crystal, space group, case, theory, remark, result
BaSrBiInO6, Pc, (001) surface, DFT-r2SCAN, may be polar, surface energy 1.1 J m⁻²
Mg2InAlO5, R3m, -, DFT-r2SCAN, -, volume per atom 11 Å3/atom
triclinic Y2HfO5, P-1, -, DFT-r2SCAN, -, theoretical density 6.72 g/cc; energy above the convex hull of competing phases 47 meV/atom; crystal binding energy relative to isolated atoms 7.43 eV per atom
Mg3Ta3N7, R3, -, DFT-HSE06, -, net magnetization 0.0 Bohr magnetons per atom
(010)-oriented orthorhombic ScRu3Al2 surface, Cmmm, -, DFT-r2SCAN, -, r2SCAN molecular adsorption energy of N2 -1.53 eV
tetragonal BaNiGeO, P4/nmm, compare: mixture, RPBE, -, RPBE equilibrium volume 18.87 Å3/atom; RPBE formation energy -1.260 eV per atom; largest magnetic moment on any atom in GGA-RPBE 0.00 Bohr magnetons
(201)-oriented tetragonal InAlP2 surface, P4_12_12, -, r2SCAN+rVV10, -, surface energy 0.8 J m⁻²
tetragonal Ni6PdSi, P4/mmm, -, DFT-r2SCAN, -, rigidity modulus 79 GPa; modulus of elasticity 210 GPa
triclinic Cs16Li16Co7BO32, P1, -, r2SCAN+U, -, theoretical density 4.48 g/cc; energy above the convex hull of competing phases 24 meV/atom
orthorhombic Ac3SbAsN, Pnma, -, DFT-HSE06, -, computed Eg^dir 0.69 eV; computed electronic band gap Eg with SOC included 0.59 eV
(101)-oriented orthorhombic Co2Ni surface, Immm, -, DFT-r2SCAN, -, WF 5.0 eV
monoclinic CuSn2Sb3, Cc, -, r2SCAN+rVV10, -, theoretical density 5.90 g/cc; energy above the convex hull of competing phases 39 meV/atom; crystal binding energy relative to isolated atoms 3.21 eV per atom; total DOS at the Fermi energy 0.05 per eV per atom
tetragonal BaSc2OsGe, P4/nmm, -, DFT-r2SCAN, -, theoretical density 6.71 g/cc; energy above the convex hull of competing phases -62 meV/atom; crystal binding energy relative to isolated atoms 5.10 eV per atom; total DOS at the Fermi energy 0.06 per eV per atom
SrSnF6, R-3, -, DFT-r2SCAN, -, minimum eigenvalue of the hole effective-mass tensor 18.75 m0; energy separation between the VBM and the opposite-spin valence band edge 0.00 eV; separation ΔE between the top valence band and the next lower band at the hole band edge 0.08 eV
tetragonal Mg8TiHg7, P4/mmm, -, DFT-r2SCAN, -, formation energy -0.2 eV per atom
YMn11Ge11O33(BO3), P1, -, DFT-HSE06, -, computed band gap 2.9 eV